## HfTi3C4 (Pm-3m)
r²SCAN, from the optical spectrum results
Drude plasma energy ħω_p: 3.43 eV

## Fe2Co3 (I4/mmm)
r²SCAN, from the optical spectrum results
Drude plasma energy ħω_p: 6.99 eV

## SbTeSe4 (P2/m)
r²SCAN+rVV10, from the optical spectrum results
Drude plasma energy ħω_p: 2.63 eV

## AuHf2Sb3 (P-4m2)
r²SCAN, from the optical spectrum results
Drude plasma energy ħω_p: 4.42 eV